First-principles data

formula, symmetry, theory, bulk modulus [GPa], expt.
tetragonal BaNi2AsP, #107, MACE-MPA-0 (machine-learned potential), 72, -
orthorhombic Zr2VRu3Si3, #38, PET-OMat-S (machine-learned potential), 187, -
W, Im-3m, DFT-r2SCAN, 332, bulk modulus = 311 GPa (293 K)
BAl2P2As, Imm2, DFT-PBEsol, 98, -
tetragonal Ta2Mo2TiC5, #139, SevenNet-l3i5 (machine-learned potential), 294, -
TiSiO4, Cmmm, DFT-PBEsol, 257, -
tetragonal Fe2Co3Pt3, #115, EAM (force field), 203, -
cubic PbNbO3, #221, rSCAN, 196, -
rhombohedral Ga5ScN6, #146, GFN1-xTB (tight binding), 102, -
tetragonal BiBa2NbO6, #123, MACE-MPA-0 (machine-learned potential), 106, -
rhombohedral CdSnPSb, #160, PET-OMat-S (machine-learned potential), 37, -
Na3CaYSe4, P-43m, SevenNet-l3i5 (machine-learned potential), 32, -